DFT results

HSE06 gives Al on Zn's site next to interstitial H in ZnTe [F-43m] (in its lowest form at each charge) (remark: not checked against measurements) a P$_{min}$ (q = 0), lowest principal value of the elastic dipole tensor P$_{ij}$ (P > 0 for expansion) of 0.3 eV, an intermediate eigenvalue of the elastic dipole tensor in charge state 0 (positive for lattice expansion) of 1.5 eV and a largest eigenvalue of the defect force-dipole tensor at charge 0 (positive when the defect expands the lattice) of 1.5 eV.
optB88-vdW//rev-vdW-DF2 gives the reaction SiH3SiH2* → SiH3* + SiH2* on Ni-terminated δ-Ni2Si(100) (axes b < a < c) precovered with 13.4 Si per nm² (lateral cell area: 1.05 nm²) (remark: not checked against measurements; the surface itself rearranges) a surface reaction energy ΔE, each adsorbate in its own cell of -0.31 eV.
r2SCAN+rVV10 gives H2O2 adsorbed on bare rutile SnO2(110) (coverage 0.78 per nm², intact) (remark: at best metastable, as a reacted form is lower in r2SCAN+rVV10) a q$_{ads}$ (Bader, net) of 0.04 e and a change in vacuum level on adsorption of -0.20 eV.
r2SCAN+rVV10 gives antipolar orthorhombic (Pbca) ZrO2 with Nd on 6.25% of the cation sites and compensating vacancies on 1.56% of the O sites (clamped to the polar phase's (001) plane at +2% biaxial strain, in its own lowest orientation, one quasi-random Zr30Nd2O63 cell) an effective number of nearest neighbors of Nd of 6.4, a mean Nd bond length of 2.359 Å, an effective number of nearest neighbors of Zr of 6.7, a mean Zr bond length of 2.159 Å, an effective number of nearest neighbors of O of 3.4 and a mean O bond length of 2.163 Å.